Calculated properties

TiN in Fm-3m, ordered alloy with Nb on 1 of 8 Ti sites, neutral Ti7NbN8 cell of symmetry Fm-3m, in tension along [100], other stresses relaxed by RPBE (remark: not checked against measurements; earlier instabilities weren't tested; the pure host has one before its peak; too small to tell from the k-mesh's error) -> change in the ideal tensile strength from the pure host's -0.2 %